Compound  System  Functional  Remark  Result
one Co atom on free-standing monolayer h-BN with a single B vacancy  -  RPBE on r2SCAN+rVV10 geometries  the same calculation in r2SCAN+rVV10 missed its lab check  binding strength at the deepest site, measured from the isolated atom (positive if bound) 8.03 eV; ΔE_TS for atom permeation, referenced to the gas-phase atom -6.89 eV; energy at the most stable site relative to an adatom on the pristine sheet -8.03 eV; ΔE_TS for passing through the sheet (ref. adatom on pristine sheet) -6.88 eV
bare Mo(110)  reaction [C4H4N]* + Mo(CO)6 → [C4H4N]Mo(CO)5* + CO at a full inhibitor layer of pyrrole (bound by pyrrole → C4H4N* + ½ H2; 4.6 per nm²), 1.54 nm² cell, gas at 10 Pa  transition-state theory on r2SCAN+rVV10  not checked against measurements; with estimated vibrations  Arrhenius activation energy referenced to the adsorbed state at 250 °C 0.86 eV; log10 A (s⁻¹), reaction from the adsorbed state, 250 °C 9.0; log10 of the rate constant from the adsorbed state in s⁻¹ at 250 °C 0.7; decadic logarithm of the reverse reaction rate constant, k in s⁻¹, at 250 °C 7.5; log10 of the reactive uptake coefficient at 250 °C -11.1